Within RPBE on rescaled rev-vdW-DF2 geometries, atomic Cl on the Co/Si-terminated CoSi(100) surface (1.3 Cl atoms/nm², most stable site) (remark: the same calculation in rev-vdW-DF2 missed its lab check on pure metals; the clean slab may be magnetic) is found to have an adsorption energy (Cl taken from gaseous HCl minus ½ H2, negative if exothermic) of -0.80 eV.
one H2O molecule on free-standing graphene with a six-atom hole (one ring) was studied in RPBE-D3(0) on r²SCAN+rVV10 geometries (remark: r2SCAN+rVV10 missed its lab check on the few such cases measured; the molecule can also react with the sheet), where its adsorption energy (in its physisorption well, negative if bound) equals -0.257 eV.
Within r²SCAN+rVV10 on rescaled rev-vdW-DF2 geometries, atomic Cl on the Si-terminated C49-TiSi2(021) surface (axes a < c < b, 1.2 Cl atoms/nm², most stable site) (remark: the same calculation in rev-vdW-DF2 missed its lab check on pure metals; the real surface would probably be partly covered by its own adatoms) is found to have an adsorption energy (Cl taken from gaseous HCl minus ½ H2, negative if exothermic) of -1.46 eV.
Within rev-vdW-DF2 on r²SCAN+rVV10 geometries, one CH4 molecule on free-standing monolayer h-BN with a ten-atom, two-ring pore whose 8 edge atoms are each terminated by one H (inequivalent top and bottom sides of the relaxed defect, top assigned to one of them by convention) (remark: r2SCAN+rVV10 missed its lab check on the few such cases measured) is found to have an adsorption energy (in its physisorption well on the upper side on the way in, negative if bound) of -0.150 eV.
F(ads) on the Ru (10-11) facet (1.5 fluorine atoms per square nanometre, energetically most favourable site) was studied in r²SCAN+rVV10 on rescaled rev-vdW-DF2 geometries (remark: the same calculation in rev-vdW-DF2 missed its lab check on pure metals), where its adsorption energy (F taken from gaseous HF minus ½ H2, negative if exothermic) equals -0.77 eV.
The reaction As2(g) → As2* (adsorption of a growth species) on clean AlSb(110) (1.61 nm² cell) was studied in HSE06-D3(BJ)//r²SCAN+rVV10 (remark: not checked against measurements), where its adsorption energy (negative if bound) equals -2.06 eV.
Si(ads) on the Rh (110) facet (1.6 silicon atoms per square nanometre, energetically most favourable site) was studied in BEEF-vdW on rescaled rev-vdW-DF2 geometries (remark: the same calculation in rev-vdW-DF2 missed its lab check on pure metals), where its adsorption energy (Si taken from solid Si, negative if exothermic) equals -1.74 eV.
Within r²SCAN+rVV10 on rescaled rev-vdW-DF2 geometries, N(ads) on the Al-terminated (100) face of NiAl (1.5 nitrogen atoms per square nanometre, energetically most favourable site) (remark: the same calculation in rev-vdW-DF2 missed its lab check on pure metals; the clean slab may be magnetic) is found to have an adsorption energy (N taken from gaseous NH3 minus 3/2 H2, negative if exothermic) of -0.61 eV.
Within ωB97M-V//r²SCAN+rVV10, the reaction InCH3(g) → InCH3* (adsorption of a growth species) on clean (110) face of InAs (surface supercell of 1.57 nm²) (remark: not checked against measurements) is found to have an adsorption energy (negative if bound) of -1.56 eV.
chemisorbed S on stepped Ir(211) (1.4 sulfur atoms per square nanometre, energetically most favourable site) was studied in r²SCAN+rVV10 on rescaled rev-vdW-DF2 geometries (remark: the same calculation in rev-vdW-DF2 missed its lab check on pure metals), where its adsorption energy (S taken from gaseous H2S minus H2, negative if exothermic) equals -2.63 eV.
Within rev-vdW-DF2//r²SCAN+rVV10, the reaction InCH3(g) → InCH3* (adsorption of a growth species) on clean Ge(001)-2×1 (2.56 nm² cell) (remark: not checked against measurements) is found to have an adsorption energy (negative if bound) of -1.68 eV.
Within r²SCAN+rVV10 on rescaled rev-vdW-DF2 geometries, atomic S on the Si-terminated ZrSi2(021) surface (axes c < a < b, 1.6 S atoms/nm², most stable site) (remark: the same calculation in rev-vdW-DF2 missed its lab check on pure metals) is found to have an adsorption energy (S taken from gaseous H2S minus H2, negative if exothermic) of -2.11 eV.
Within HSE06-D3(BJ)//r²SCAN+rVV10, the reaction Sb2(g) → Sb2* (adsorption of a growth species) on H-covered InP(001)-2×2 (one H on each dimer, 1.39 nm² cell) (remark: not checked against measurements) is found to have an adsorption energy (negative if bound) of -1.61 eV.
atomic H on the Mo/Si-terminated tetragonal MoSi2(110) surface (1.9 H atoms/nm², most stable site) was studied in BEEF-vdW on rescaled rev-vdW-DF2 geometries (remark: the same calculation in rev-vdW-DF2 missed its lab check on pure metals), where its adsorption energy (H taken from gaseous ½ H2, negative if exothermic) equals -0.12 eV.
S(ads) on the Si-terminated (10-12) face of NbSi2 (1.0 sulfur atoms per square nanometre, energetically most favourable site) was studied in BEEF-vdW on rescaled rev-vdW-DF2 geometries (remark: the same calculation in rev-vdW-DF2 missed its lab check on pure metals), where its adsorption energy (S taken from gaseous H2S minus H2, negative if exothermic) equals -2.02 eV.
atomic S on the Al-terminated γ-TiAl(110) surface (indices of the four-atom cell, 1.5 S atoms/nm², most stable site) was studied in r²SCAN+rVV10 on rescaled rev-vdW-DF2 geometries (remark: the same calculation in rev-vdW-DF2 missed its lab check on pure metals; the slab may have a lower magnetic state), where its adsorption energy (S taken from gaseous H2S minus H2, negative if exothermic) equals -2.28 eV.
Within r²SCAN+rVV10 on rescaled rev-vdW-DF2 geometries, atomic C on the Al-terminated Al3Ta(110) surface (1.4 C atoms/nm², most stable site) (remark: the same calculation in rev-vdW-DF2 missed its lab check on pure metals) is found to have an adsorption energy (C taken from gaseous CH4 minus 2 H2, negative if exothermic) of 2.94 eV.